Simulation summary

Calculations on Y2CrN (R-3m, rhombohedral) (+1.5% isotropic strain within the (0001) plane) with SevenNet-l3i5 (machine-learned potential) (remark: without LO-TO splitting) yield a maximum zone-center phonon frequency (no LO-TO splitting) of 251 1/cm. Calculations on Ta2AuSi (P4/mmm, tetragonal) with LDA yield a ΔEf of -0.22 eV atom⁻¹. Calculations on lanthanum yttrium oxide (R-3, rhombohedral) with PBEsol yield a static k value of 19.1. When LaYO3 (Pnma) is measured, the static permittivity is 29 (film, La2O3 and Y2O3 combined 1:1). With r2SCAN, we obtain for ZrAu2Zn (P4/mmm, tetragonal) (remark: doubtful) a ħω_p,c of 5.186 eV. Calculations on Rb2TlSbO4 (Imm2, orthorhombic) (in the unit cell of Rb2TlPO4) with LDA yield a theoretical smallest valence-to-conduction band gap at the same k-point of 2.738 eV. Calculations on In4N2AsSb (Pmm2, orthorhombic) with HSE06 yield a bulk elastic modulus of 80 GPa. Calculations on ZrMoN (Pmn21, orthorhombic) (in the unit cell of TiMoN) with r2SCAN+SOC yield an electronic density of states near the Fermi level (within about 0.2 eV) of 0.454 states/eV per atom. With PBEsol, we obtain for CMo2 (P-3m1, trigonal) (+0.75% isotropic strain within the (10-10) plane) (remark: without LO-TO splitting) a maximum zone-center phonon frequency (no LO-TO splitting) of 625 1/cm. With r2SCAN, we obtain for TiMoN (P4/nmm, tetragonal) (in the unit cell of HfMoN) an average nearest-neighbor distance of 2.101 Å and a ⟨d⟩ from the Ti site to its 5 NNs of 2.213 Å. With PBEsol+SOC, we obtain for SrPdP (P63/mmc, hexagonal) a ΔEf of -1.02 eV atom⁻¹. Calculations on TiGe3 (I4/mmm, tetragonal) with PET-OMAD-S (machine-learned potential) (remark: doubtful: the cell is unstable against strain in DFT) yield an elastic stiffness constant C11 of 145.8 GPa, an elastic stiffness constant C12 of 119.0 GPa, an elastic stiffness constant C13 of 51.40 GPa, an elastic stiffness constant C33 of 133.7 GPa and an elastic stiffness constant C44 of -3.44 GPa. Calculations on Sr2YAuO6 (Fm-3m, cubic) with HSE06 yield a theoretical band-gap energy of 3.59 eV.